gas-phase reaction Y(iPr)Cl2 → YCl2 + iPr by ωB97M-V//PBE0-D3(BJ) (remark: not checked against measurements) → bond dissociation enthalpy at 298 K 261.1 kJ/mol, Gibbs free energy change of the reaction at 298 K and 1 bar 206 kJ/mol, Gibbs free energy change of the reaction at 500 K and 1 bar 168 kJ/mol, Gibbs free energy change of the reaction at 700 K and 1 bar 130 kJ/mol
first-order saddle point along the gas-phase silylation pathway from MoO2Br2 + SiHCl3 to MoO2(SiCl3)Br + HBr, singlet-state reaction by ωB97X-D3(BJ) → distance between the H and Br atoms of the bond being made 1.53 Å, Mayer bond index for the forming H-Br bond 0.64
the aqueous cleavage of the Si-H bond of Si(SiH3)3-H (a cluster model of silicon) by HF with HCl, 3 further explicit waters, etchant at 1 mol/L, its parts already together, direct path with no adduct by PBE0-D3(BJ)/SMD//B3LYP-D4 (remark: this method missed its lab check) → G_rel of the reactant complex (RC) at 25 °C, with the infinitely separated reactants set to zero 28.4 kJ/mol, Gibbs free energy of activation for Si–F bond formation, Si–H bond cleavage and 2 H transfers at 25 °C relative to the separated reactants 102.9 kJ/mol, ΔG of the product complex vs. separated reactants (25 °C) -21.5 kJ/mol
BHOC(CF3)(CHC(CF3)(O)) adsorbate on Ir(111) by rev-vdW-DF2 (remark: some starts fell apart, so it may be short-lived) → longest C-C bond length in the adsorbate 1.54 Å, longest carbon-fluorine bond length in the adsorbate 1.36 Å
one K atom on a substrate-free GaSe single layer with an isolated Se vacancy in the uppermost Se plane by RPBE on r²SCAN+rVV10 geometries (remark: the same calculation in r2SCAN+rVV10 missed its lab check; may not be converged) → energy of the transition state for crossing the sheet, with the free atom as zero 1.48 eV, relative energy of the pass-through transition state (zero: adatom on pristine sheet) 2.28 eV
gas-phase insertion reaction of SiH2 with MoCl5 giving Mo(SiH2Cl)Cl4 by PBE0-D3(BJ)//ωB97X-D3(BJ) (remark: the same calculation in ωB97M-V missed its lab check on transition metals' reaction enthalpies) → heat of reaction ΔH at 298 K -300.3 kJ/mol
melt-quenched amorphous InGaZnO4 (quench rate 270 K/ps), O atom (neighbours Ga at 1.98 Å (which has 6 O), Ga at 1.99 Å (4 O), In at 2.26 Å (5 O), In at 2.47 Å (5 O); 2.49 Å from the defect) at an O vacancy holding one H (charge -1; as H on metal; the missing O was bonded to 1 In, 1 Ga and 2 Zn; nearest metals Ga at 1.9 Å, In at 2.2 Å, Zn at 2.2 Å, Zn at 2.7 Å and Zn at 3.6 Å) by LAK on r²SCAN geometries (remark: such values missed their lab check; a learned potential made the glass; it may ionize in a larger cell; metals trap two of the electrons, and in HSE06 such forms are almost never as stable as charge +1) → ¹⁷O quadrupolar coupling constant C_Q 3.17 MHz, quadrupolar asymmetry parameter η_Q 0.71
Be–F pair (neutral atoms, isolated), collision: head-on, energy: CM frame, electronic state: lowest found by scalar-relativistic CCSD(T) (remark: not checked against measurements) → r_min at 1000 eV 0.1894 Å, r_min at 3000 eV 0.0984 Å